DFT results

| Compound | Space group | Theory | Enthalpy of formation [eV/atom] | expt. |
|---|---|---|---|---|
| trigonal Ta4Be2C5 | P-3m1 | r²SCAN | -0.6 | - |
| monoclinic RbNaMo2O4 | P2/m | r2SCAN+U | -1.8 | - |
| orthorhombic CsAgCuNbTe4 | Ama2 | r2SCAN+rVV10 | -0.6 | - |
| rhombohedral In2Al3BiSb4 | R3m | HSE06+D3 | -0.1 | - |
| rhombohedral In2S3 | R-3c | r2SCAN+rVV10 | -0.8 | In2S3 (SOL-A): formation enthalpy -85 kcal/mol (298 K) |
| orthorhombic In3SiO6 | Cmc2_1 | r²SCAN | -2.0 | - |
| tetragonal LuZrCdTl5 | P4/mmm | r²SCAN | -0.1 | - |
| Cs8TlPb6BiO12 | P1 | HSE | -1.2 | - |
| monoclinic MgMn4Be10As10 | C2/m | r²SCAN | -0.3 | - |
| orthorhombic ScSbSe3 | Pnma | HSE | -1.1 | - |
| SmPd5Ag4 | P-4m2 | r²SCAN | -0.4 | - |
| tetragonal MgFe2AlN4 | I-4 | r²SCAN | -0.6 | - |
| YFeB4 | Pbam | r²SCAN | -0.6 | - |
| monoclinic Sc3Ga2Al6Ge | C2/m | r²SCAN | -0.5 | - |
| tetragonal K3NiH4Br | P4/nmm | r²SCAN | -0.6 | - |
| trigonal BeGa2ThN4 | P3_121 | r²SCAN | -0.9 | - |